Computed values

- interstitial N2 molecule in amorphous In-Ga-Zn oxide (In:Ga:Zn = 1:4:1), void-adjacent site where it sits as molecular N2 in charge state 0, neither N bonded to a metal, EF at the CBM, relative to N2 gas: HISS (remark: a learned potential made the glass; not checked against measurements; without dispersion; one site in one model) formation energy (charge 0) 1.90 eV
- interstitial O in amorphous InGaZnO4 (cooled at 3 K/ps), mean over 3 sites with 1 In + 1 Ga + 1 Zn around the defect's anion, Fermi level at the conduction band minimum, against ½O2: hybrid DFT (HSE06) (remark: a learned potential made the glass; not checked against measurements, and a related check on crystals missed) formation energy (charge -2) -0.88 eV
- CH3C(C)CH3 adsorbed on W(110): r²SCAN+rVV10//rev-vdW-DF2 (remark: the same calculation in rev-vdW-DF2 missed its lab check) formation energy (against CH4(g) and H2(g)) 2.26 eV
- amorphous indium gallium oxide (In:Ga = 1:2 in atomic ratio) with interstitial oxygen, EF = E_CBM, μ_O = ½E(O2), peroxide site, bond lengths at q = 0: O(1)–Ga 1.83 Å, O(1)–In 2.26 Å, O(2)–In 2.14 and 2.45 Å: DD-PBE0 (remark: a learned potential made the glass; not checked against measurements, and a related check on crystals missed; one site in one model; includes a lasting rearrangement of the glass) formation energy (charge -2) -2.26 eV
- self-trapped holes (a peroxide at charge +2) in amorphous In-Ga-Zn oxide (In:Ga:Zn = 5:1:3), on atoms within a few Å of an O site at the top of the valence band, originally bonded to Zn at 2.00 Å, In at 2.09 Å, In at 2.14 Å, Fermi level at the conduction band minimum, against the perfect film: DD-PBE0 (remark: a learned potential made the glass; not checked against measurements, and a related check on crystals missed; one site in one model) formation energy (charge +2) 3.09 eV
- SiHN(CH3)2* on Si-terminated Mo3Si(110): RPBE//rev-vdW-DF2 (remark: the same calculation in rev-vdW-DF2 missed its lab check; some starts fell apart, so it may be short-lived) formation energy (against CH4(g), NH3(g), SiH4(g) and H2(g)) 1.63 eV
- chlorine incorporated in place of oxygen in an amorphous oxide of In, Ga and Zn in the atomic ratio 5:1:6, mean over sites, Fermi level at the conduction band minimum, against ½Cl2 and ½O2: DFT (r2SCAN) (remark: a learned potential made the glass; not checked against measurements; some sites trap no further electrons) formation energy (charge +1) 1.06 eV
- interstitial O2 molecule in amorphous In-Ga-Zn oxide (In:Ga:Zn = 1:3:2), at a site beside a void where it rests at charge 0 as a triplet O2 molecule, with O bonded to In at 2.39 Å, and O bonded to Zn at 2.41 Å, Fermi level at the conduction band minimum, against O2 gas: hybrid DFT (HSE06) (remark: a learned potential made the glass; not checked against measurements, and a related check on crystals missed; without dispersion; one site in one model) formation energy (charge 0) 1.72 eV, formation energy (charge -1) 0.47 eV, formation energy (charge -2) -0.39 eV
- CH3N/Rh(111): optB88-vdW//rev-vdW-DF2 (remark: the same calculation in rev-vdW-DF2 missed its lab check) formation energy (against CH4(g), NH3(g) and H2(g)) 0.31 eV
- O interstitial in amorphous In-Ga-Zn-O (In:Ga:Zn = 3:2:1), incorporated as peroxide when the defect charge is 0, one O forming bonds of 2.10 and 2.12 Å to In, the other of 2.18 Å to Zn and 2.21 Å to In, Fermi level at the CB minimum, chemical potential set by ½O2: DFT (r2SCAN) (remark: a learned potential made the glass; not checked against measurements, and a related check on crystals missed; a single hole may be bound too weakly; one site in one model; a lower form of another sort isn't counted) formation energy (charge -1) 0.25 eV
- Ta(CO)* on Si-terminated TaSi2(10-12): rev-vdW-DF2 (remark: this method missed its lab check; the surface itself rearranges) formation energy (against Ta(s), CH4(g), H2O(g) and H2(g)) 1.28 eV
- CH3CCHC/Ru(10-11): optB88-vdW//rev-vdW-DF2 (remark: the same calculation in rev-vdW-DF2 missed its lab check) formation energy (against CH4(g) and H2(g)) 2.74 eV
- COH/Mo(321): RPBE//rev-vdW-DF2 (remark: the same calculation in rev-vdW-DF2 missed its lab check) formation energy (against CH4(g), H2O(g) and H2(g)) 1.68 eV
- fluorine incorporated in place of oxygen in an amorphous oxide of In, Ga and Zn in the atomic ratio 2:3:1, for EF at the conduction band minimum and ½F2 and ½O2 reservoirs, at the oxygen site formerly bound to gallium at 1.86 and 2.06 Å and indium at 2.20 and 2.23 Å: DFT (r2SCAN) (remark: a learned potential made the glass; not checked against measurements; one site in one model) formation energy (charge +1) -0.14 eV
- F-doped amorphous In-Ga-O (one F_O, In:Ga = 2:1), for EF at the conduction band minimum and ½F2 and ½O2 reservoirs, at the oxygen site formerly bound to gallium at 1.87 and 1.89 Å and indium at 2.41 and 2.47 Å: DFT (r2SCAN) (remark: a learned potential made the glass; not checked against measurements; one site in one model) formation energy (charge +1) -0.46 eV
- NH2 on NH-precovered Ir(111) (5.8 NH/nm²), supercell area of 1.03 nm²: r²SCAN+rVV10//rev-vdW-DF2 (remark: the same calculation in rev-vdW-DF2 missed its lab check on clean surfaces) formation energy (against NH3(g) and H2(g)) 0.07 eV, change in adsorption energy from the clean surface (positive if weaker) 0.67 eV